Simulation summary

Within rev-vdW-DF2, the dissociation step *SiH₃SiHSiH₂ → *SiH₂SiH + *SiH₃ on the (110) facet of CoSi₂ terminated by both Co and Si (remark: the saddle is mainly another motion than the bond's breaking) is found to have a Si-Si distance in the transition state (breaking bond) of 2.40 Å, a magnitude of the transition state's imaginary frequency (rigid slab) of 41 cm-1, a net Bader charge on the adsorbate in the transition state of 0.04 e and a zero-point correction to the forward barrier of -0.03 eV.
Within rev-vdW-DF2, the reaction Si3H8* → SiH3SiH2* + SiH3* on Ni-terminated δ-Ni2Si(100) (axes b < a < c) precovered with 2.9 PF3 per nm² (slab cell with a surface area of 1.05 nm²) (remark: the layer rearranges into a higher form than its reference, and a lower one may exist; the barrier may be too low, as DFT didn't follow the whole path) is found to have a Si-Si distance in the transition state (breaking bond) of 3.66 Å, a magnitude of the transition state's imaginary frequency (rigid slab) of 32 cm-1, a net Bader charge on the adsorbate in the transition state of 0.19 e and a zero-point correction to the forward barrier of -0.03 eV.